Simulation summary

Formula & Case & Method & Remark & Harmonic free energy of adsorption at 10 Pa (200 °C) [eV] & Harmonic free energy of adsorption at 10 Pa (300 °C) [eV] & Harmonic free energy of adsorption at 10 Pa (400 °C) [eV] \\
\hline
Mo(110) with adsorbed SiO & - & optB88-vdW//rev-vdW-DF2 & the same calculation in rev-vdW-DF2 missed its lab check on binding energies & -2.04 & -1.79 & -1.54 \\
H$_{2}$O/PtSi(011), Si-terminated, axes b < a < c & - & rev-vdW-DF2 & this method missed its lab check on binding energies & 0.57 & 0.79 & 1.01 \\
CH$_{2}$NH adsorbate on the Co/Si-terminated CoSi$_{2}$(110) facet & - & RPBE//rev-vdW-DF2 & the same calculation in rev-vdW-DF2 missed its lab check on binding energies & -0.01 & 0.25 & 0.51 \\
AlH(CH$_{3}$)$_{2}$ adsorbate on the Al/Ir-terminated IrAl(110) facet & - & rev-vdW-DF2 & this method missed its lab check on binding energies; a bond is so stretched that an adsorbate may be little more than its pieces & -1.57 & -1.31 & -1.06 \\
CH$_{3}$CH(CH$_{3}$)NC(CH$_{3}$)NC(CH$_{3}$)CH$_{3}$ adsorbate on the Co/Si-terminated CoSi(100) facet & - & r²SCAN+rVV10//rev-vdW-DF2 & the same calculation in rev-vdW-DF2 missed its lab check on binding energies; the slab's lower magnetic state isn't used & -1.33 & -0.99 & -0.64 \\
ZrCl3 adsorbed on Si-terminated ZrSi2(021) (axes c < a < b) & - & r²SCAN+rVV10//rev-vdW-DF2 & the same calculation in rev-vdW-DF2 missed its lab check on binding energies & -2.05 & -1.77 & -1.49 \\
Ru(0001) with adsorbed Ru(CO)$_{4}$ & - & rev-vdW-DF2 & this method missed its lab check on binding energies; some starts fell apart, so it may be short-lived & -2.70 & -2.39 & -2.07 \\
C2H4 adsorbed on Co(0001) & - & r²SCAN+rVV10//rev-vdW-DF2 & the same calculation in rev-vdW-DF2 missed its lab check on binding energies & -0.14 & 0.10 & 0.35 \\
SiCl$_{2}$ adsorbate on NbSi$_{2}$(10-12), Si-terminated & - & rev-vdW-DF2 & this method missed its lab check on binding energies & -0.77 & -0.52 & -0.27 \\
SiI3CH2CHCH2 adsorbed on Ni-terminated δ-Ni2Si(100) (axes b < a < c) & - & r²SCAN+rVV10//rev-vdW-DF2 & the same calculation in rev-vdW-DF2 missed its lab check on binding energies; some starts fell apart, so it may be short-lived & -1.12 & -0.80 & -0.48 \\
MoCl4 adsorbed on Mo/N-terminated β-Mo2N(001) & - & r²SCAN+rVV10//rev-vdW-DF2 & the same calculation in rev-vdW-DF2 missed its lab check on binding energies; may include the slab's own magnetism & -4.95 & -4.66 & -4.36 \\
MoF$_{3}$ adsorbate on Mo$_{3}$Si(110), Si-terminated & - & RPBE//rev-vdW-DF2 & the same calculation in rev-vdW-DF2 missed its lab check on binding energies & -1.17 & -0.89 & -0.61 \\
Si-terminated HfSi(210) (lattice constants b < c < a) with adsorbed HCHO & - & RPBE//rev-vdW-DF2 & the same calculation in rev-vdW-DF2 missed its lab check on binding energies & 0.09 & 0.35 & 0.60 \\
chd adsorbed on Si-terminated Mo5Si3(110) & chd: 1,3-cyclohexadiene & r²SCAN+rVV10//rev-vdW-DF2 & the same calculation in rev-vdW-DF2 missed its lab check on binding energies & -0.60 & -0.31 & -0.02 \\
CH$_{3}$ adsorbate on RuAl(100), Al-terminated & - & rev-vdW-DF2 & this method missed its lab check on binding energies & -1.19 & -0.97 & -0.75 \\
HCHO on Ru/Si-terminated RuSi(110) (CsCl prototype) & - & optB88-vdW//rev-vdW-DF2 & the same calculation in rev-vdW-DF2 missed its lab check on binding energies & 0.26 & 0.52 & 0.77 \\
O2 adsorbed on Ir(211) & - & RPBE//rev-vdW-DF2 & the same calculation in rev-vdW-DF2 missed its lab check on binding energies & -0.76 & -0.52 & -0.27 \\
AlH$_{2}$Br adsorbate on the Al/Sc-terminated Al$_{3}$Sc(111) facet & - & RPBE//rev-vdW-DF2 & the same calculation in rev-vdW-DF2 missed its lab check on binding energies; some starts fell apart, so it may be short-lived & 0.14 & 0.39 & 0.64 \\
Cu(111) with adsorbed SiH(CH$_{3}$)$_{3}$ & - & optB88-vdW//rev-vdW-DF2 & the same calculation in rev-vdW-DF2 missed its lab check on binding energies & 0.48 & 0.70 & 0.92 \\
TiI4 adsorbed on the (131) surface of C54-phase TiSi2 with mixed Si/Ti termination (lattice parameters a < b < c) & - & rev-vdW-DF2 & this method missed its lab check on binding energies; some starts fell apart, so it may be short-lived & -2.63 & -2.35 & -2.07 \\
SiBr$_{3}$CH$_{3}$ adsorbate on a Mo/Si-terminated (110) slab of tetragonal MoSi$_{2}$ & - & RPBE//rev-vdW-DF2 & the same calculation in rev-vdW-DF2 missed its lab check on binding energies & 0.60 & 0.87 & 1.13 \\
SiClI$_{3}$/IrSi(011), Si-terminated, axes b < a < c & - & rev-vdW-DF2 & this method missed its lab check on binding energies; some starts fell apart, so it may be short-lived & 0.44 & 0.70 & 0.96 \\
Ni(111) with adsorbed N$_{2}$H$_{4}$ & - & optB88-vdW//rev-vdW-DF2 & the same calculation in rev-vdW-DF2 missed its lab check on binding energies & 0.01 & 0.27 & 0.52 \\
Al(CH3)2Cp adsorbed on Al/Ni-terminated NiAl(110) & - & optB88-vdW//rev-vdW-DF2 & the same calculation in rev-vdW-DF2 missed its lab check on binding energies & 0.35 & 0.66 & 0.96 \\
SiI2 adsorbed on Ni/Si-terminated NiSi(111) & - & rev-vdW-DF2 & this method missed its lab check on binding energies; the surface itself rearranges; a bond is so stretched that an adsorbate may be little more than its pieces; some starts fell apart, so it may be short-lived & -1.38 & -1.11 & -0.84 \\
Al(C2H5)Cl2 adsorbed on Al/Rh-terminated RhAl(110) & - & optB88-vdW//rev-vdW-DF2 & the same calculation in rev-vdW-DF2 missed its lab check on binding energies & -0.61 & -0.35 & -0.09 \\
CH$_{3}$CH$_{2}$CH$_{2}$N(CH$_{3}$)CH$_{3}$ adsorbed on the Al-terminated θ-CuAl$_{2}$(001) surface & - & rev-vdW-DF2 & this method missed its lab check on binding energies & 0.34 & 0.61 & 0.88 \\
WO$_{2}$F$_{2}$(ads) on Si-terminated WSi$_{2}$(112), tetragonal phase & - & optB88-vdW//rev-vdW-DF2 & the same calculation in rev-vdW-DF2 missed its lab check on binding energies & -1.63 & -1.34 & -1.06 \\
CH$_{4}$ adsorbed on the N-terminated (10-11) surface of ε-TaN & - & optB88-vdW//rev-vdW-DF2 & the same calculation in rev-vdW-DF2 missed its lab check on binding energies & 0.52 & 0.72 & 0.91 \\
Al(Me-amd)Cl2 adsorbed on Al/Co-terminated CoAl(110) & Me-amd: N,N'-dimethylacetamidinate & optB88-vdW//rev-vdW-DF2 & the same calculation in rev-vdW-DF2 missed its lab check on binding energies & -0.38 & -0.04 & 0.29 \\
CH2CHCCH adsorbed on Rh(211) & - & r²SCAN+rVV10//rev-vdW-DF2 & the same calculation in rev-vdW-DF2 missed its lab check on binding energies; the slab's lower magnetic state isn't used & -2.95 & -2.64 & -2.33 \\
CH$_{3}$I adsorbate on Al$_{3}$Ta(110), Al-terminated & - & rev-vdW-DF2 & this method missed its lab check on binding energies & 0.62 & 0.84 & 1.05 \\